Computed values

We ran r2SCAN on BaLa5Ga3 (P-1) and found that its ΔEf is -0.5 eV per atom.
When Nb2SiO7 (P-1) is calculated with r²SCAN+rVV10, the ΔEf is -2.9 eV per atom.
When Sr2Pd2O5 (P21/m) is calculated with r2SCAN, the ΔEf is -1.7 eV per atom.
When ordered Sr2Hf0.5Ti0.5O4 (C2/m) is calculated with r2SCAN, the ΔEf is -3.4 eV per atom.
When Co12Pd4N3 (P4/mmm) is calculated with r2SCAN, the ΔEf is 0.0 eV per atom.
We ran HSE06 on K8SrMgW4ReO20(AsO4) (P1) (non-spin-polarized) and found that its ΔEf is -2.2 eV per atom.
When YNiPt (Imma) is calculated with r2SCAN, the ΔEf is -0.9 eV per atom.
We ran r²SCAN+rVV10 on Y2TaTe5 (P-1) and found that its ΔEf is -1.1 eV per atom.